{"formula": "Al4Nb3C6", "sg": "R-3m", "xc": "DFT (PBE)", "density [g/cm³]": 5.155, "mean distance to the nearest neighbour [Å]": 2.073, "lattice constant a [Å]": 3.267, "lattice constant c [Å]": 47.97, "mean distance from the Nb site to its 6 nearest neighbours [Å]": 2.284}
{"formula": "CuCoNi2", "sg": "P-6m2, no. 187", "xc": "DFT (PBEsol)", "density [g/cm³]": 9.373, "mean distance to the nearest neighbour [Å]": 2.438, "lattice constant a [Å]": 2.464, "lattice constant c [Å]": 8.081, "mean distance from the Cu site to its 12 nearest neighbours [Å]": 2.489}
{"formula": "platinum ditelluride", "sg": "P-3m1, no. 164", "xc": "r²SCAN+rVV10", "lowest optical phonon at the zone centre (negative if imaginary) [cm⁻¹]": 106.1}
{"formula": "CaLaSn6", "sg": "P4/mmm, no. 123", "xc": "PET-OMAD-S (machine-learned potential)", "volume [Å³ per atom]": 26.2}
{"formula": "MnNiAsBr", "sg": "P3m1, no. 156", "case": "at 8 gigapascals", "xc": "DFT (PBEsol)", "density of states within about 0.2 eV of the Fermi level [states/eV per atom]": 0.506, "mean Fermi velocity [10⁵ m/s]": 2.868, "spin polarisation near the Fermi level [%]": 28.07, "largest spin moment on one atom [μB]": 3.002}
{"formula": "AsSbSeTe2", "sg": "R3m, no. 160", "xc": "PBE+D3(BJ)", "volume [Å³ per atom]": 27.5}
{"formula": "HfSnO4", "sg": "P21/m, no. 11", "xc": "DFT (PBE)", "remark": "doubtful", "hole mass (harmonic mean over directions) [m_e]": 1.678}
{"formula": "ordered ZnS0.5Te0.5", "sg": "P-4m2, no. 115", "case": "under biaxial strain of -1% in the (001) plane", "xc": "PBEsol+D3(BJ)", "calculated smallest direct gap [eV]": 0.713}
{"formula": "YLuO3", "sg": "P3m1, no. 156", "xc": "GW (G0W0@PBE)", "remark": "doubtful: the result may have an error that comes from the set-up or the analysis", "calculated band gap [eV]": 4.45}
{"formula": "PtMoTe4", "sg": "P2/m, no. 10", "xc": "r²SCAN+rVV10", "density of states within about 0.2 eV of the Fermi level [states/eV per atom]": 0.603}
{"formula": "HfZrGe2O8", "sg": "I-4, no. 82", "xc": "HSE06@PBE", "calculated band gap [eV]": 5.79}
{"formula": "MgSiSb2", "sg": "R-3m", "xc": "PET-OMAD-S (machine-learned potential)", "volume [Å³ per atom]": 23.5}
{"formula": "YSc2InN4", "sg": "R-3m, no. 166", "case": "uniaxial strain ∥ [0001]: -2.4%", "xc": "r2SCAN meta-GGA", "mean electron effective mass [electron masses]": 0.42}
{"formula": "PbSnCSe", "sg": "R3m, no. 160", "xc": "rev-vdW-DF2", "volume [Å³ per atom]": 25.9}
{"formula": "α-trimagnesium diantimonide", "case": "under biaxial strain of -1.5% in the (0001) plane", "xc": "GW (G0W0@PBEsol)", "calculated smallest direct gap [eV]": 1.899}
{"formula": "CeZn5", "sg": "P6/mmm, no. 191", "xc": "DFT (PBE)", "remark": "doubtful: the pseudopotential, basis or grid may have caused an error", "net magnetic moment [μB per atom]": 0.19}
{"formula": "B1 indium monoantimonide", "xc": "DFT (PBE)", "density of states within about 0.2 eV of the Fermi level [states/eV per atom]": 0.658, "mean Fermi velocity [10⁵ m/s]": 9.756}
{"formula": "RbKSn2O3", "sg": "R-3m, no. 166", "case": "under biaxial strain of -1% in the (0001) plane", "xc": "DFT (PBE)", "lowest optical phonon at the zone centre (negative if imaginary) [cm⁻¹]": -70.22}
{"formula": "WTi3O8", "sg": "C2/m, no. 12", "case": "under biaxial strain of +2% in the (001) plane, other dimensions fixed", "xc": "DFT (PBEsol)", "density of states within about 0.4 eV of the Fermi level [states/eV per atom]": 0.564}
{"formula": "CoNi4Si10", "sg": "I4/m, no. 87", "case": "at 2.5 gigapascals", "xc": "DFT-LDA", "volume [Å³ per atom]": 12.4}
{"formula": "HfZrTiN3", "sg": "P3m1, no. 156", "case": "under biaxial strain of +1.5% in the (0001) plane", "xc": "DFT (PBE)", "density of states within about 0.2 eV of the Fermi level [states/eV per atom]": 0.352}
{"formula": "Mn2CrSO7", "sg": "P21", "xc": "PBE+U", "lattice constant a [Å]": 5.367, "lattice constant b [Å]": 8.688, "lattice constant c [Å]": 6.936, "β of the conventional cell [°]": 98.90}
{"formula": "WMoSe3Te", "sg": "P3m1", "case": "-1% biaxial strain in the (0001) plane", "xc": "DFT (PBE)", "calculated band gap [eV]": 0.36}
{"formula": "WPBr", "sg": "P-6m2, no. 187", "xc": "PBE+D3(BJ)", "volume [Å³ per atom]": 17.8}